Compound & Space group & System & Theory & Remark & Formation energy per atom [eV/atom] \\
\hline
Cd$_{3}$MgS$_{2}$Te$_{2}$ & R3m, #160 & - & MACE-MPA-0 (machine-learned potential) & - & -0.65 \\
Mg4Pd2GaAl & P-62m & - & TPSS & doubtful: it includes the strain energy of another functional's geometry & -0.46 \\
C$_{6}$H$_{9}$GaF$_{3}$NO & P2$_{1}$/c, #14 & - & r2SCAN+D3(BJ) & - & -0.74 \\
Al$_{5}$N$_{2}$P$_{2}$Sb & I$\bar{4}$m2, #119 & - & HSE06 & doubtful: it includes the strain energy of another functional's geometry & -0.57 \\
C$_{10}$H$_{8}$ClN$_{3}$ & P$\bar{1}$, #2 & - & HSE06+D3(BJ) & - & -0.04 \\
ordered Mg$_{0.25}$Hg$_{0.75}$S & R3m, #160 & - & LDA & - & -0.64 \\
Zn$_{4}$BiSe$_{2}$Cl & I4/mmm, #139 & - & rSCAN & doubtful: it includes the strain energy of another functional's geometry & -0.32 \\
Cd2MgSbBi & Cmc21 & - & MACE-MPA-0 (machine-learned potential) & - & -0.03 \\
Na2ZnSiS4 & Pc & - & PBEsol & - & -0.96 \\
CoPd$_{2}$NiSi$_{4}$ & Pm, #6 & - & HSE06 & doubtful: it includes the strain energy of another functional's geometry & -0.49 \\
Mg$_{3}$ZnSeS$_{2}$Te & C2, #5 & - & r2SCAN & - & -1.27 \\
YZrPt$_{2}$ & P4/mmm, #123 & - & PBEsol & - & -1.04 \\
In2SiSTe2 & P3m1 & - & r2SCAN & - & -0.17 \\
HfNi$_{4}$Li & F$\bar{4}$3m, #216 & - & AM05 & - & -0.34 \\
HfPt$_{7}$ & Fm$\bar{3}$m, #225 & - & PET-OMAD-S (machine-learned potential) & - & -0.53 \\
TiCuPt$_{3}$Al & Amm2, #38 & - & r2SCAN & - & -0.77 \\
Ta$_{12}$Os$_{3}$Ir & I4/mmm, #139 & - & MACE-MPA-0 (machine-learned potential) & - & -0.29 \\
Ba$_{4}$Pt$_{2}$AuZn & P$\bar{6}$m2, #187 & - & optB88-vdW & doubtful: it includes the strain energy of another functional's geometry & -0.65 \\
LiTaO$_{2}$ & R3m, #160 & - & RPA@r2SCAN & doubtful: it includes the strain energy of another functional's geometry & -2.55 \\
Pd$_{4}$AgAu$_{2}$ & C2/m, #12 & - & LDA & doubtful: it includes the strain energy of another functional's geometry & -0.03 \\
Pt$_{2}$BiSbAs$_{2}$ & P2$_{1}$, #4 & - & PET-OMat-S (machine-learned potential) & - & -0.38 \\
FePt$_{6}$Cd & P4/mmm, #123 & - & rMS-RPBEl & doubtful: it includes the strain energy of another functional's geometry & -0.23 \\
In$_{2}$BP$_{2}$As & Cm, #8 & - & r2SCAN & - & -0.13 \\
AgTlMnTe$_{2}$ & F222, #22 & - & LDA & doubtful: it includes the strain energy of another functional's geometry & 0.01 \\
Cd$_{3}$Y$_{2}$O$_{6}$ & R3m, #160 & - & r2SCAN & - & -2.36 \\
Hf$_{3}$PtS$_{8}$ & P$\bar{3}$m1, #164 & - & r2SCAN+D3(BJ) & - & -1.55 \\
vanadium digermanide (VGe$_{2}$) & I4/mmm, #139 & - & OFR2 & - & -0.10 \\
In$_{5}$AlP$_{4}$Sb$_{2}$ & Pm, #6 & - & BEEF-vdW & - & -0.17 \\
PbMgSe$_{2}$ & Pmc2$_{1}$, #26 & - & PBEsol & - & -0.76 \\
W$_{2}$S & C2/m, #12 & - & PET-OMat-S (machine-learned potential) & - & -0.04 \\
caesium orthovanadate (Cs$_{3}$VO$_{4}$) & Imm2, #44 & - & r2SCAN & - & -2.35 \\
V$_{2}$Pt$_{2}$Se$_{7}$Te & P3m1, #156 & spins ferromagnetic & HSE06+D3(BJ) & doubtful: it includes the strain energy of another functional's geometry & -0.57 \\